| Compound | System | Functional | Remark | Result |
|---|---|---|---|---|
| N2O* on PhEt-covered Ru(0001) (1.3 PhEt nm⁻²) | 1.59 nm² cell, PhEt: ethylbenzene | rev-vdW-DF2 | - | closest N(ads)–Ru(surf) contact 1.99 Å; closest O(ads)–Ru(surf) contact 2.09 Å; N–N bond length in the adsorbate 1.37 Å; r(N–O) within the adsorbate 1.39 Å |
| HNEt2 adsorbed on bare RuAl(110) | coverage 1.00 × 10¹⁴ cm⁻², molecular state | rev-vdW-DF2 | - | shortest bond length between an N atom of the adsorbate and an Ru atom of the surface 2.34 Å |
| benzotriazole adsorbed on bare RuO2(110) | coverage 0.85 × 10¹⁴ cm⁻², molecular state | r2SCAN+rVV10 | the slab's magnetism is unchecked; the slab's magnetism is probably much exaggerated; at best metastable, as a reacted form is lower in r2SCAN+rVV10 | shortest bond length between an N atom of the adsorbate and an Ru atom of the surface 2.11 Å; largest N-N bond length change upon adsorption 0.036 Å; largest C-N bond length change upon adsorption -0.013 Å |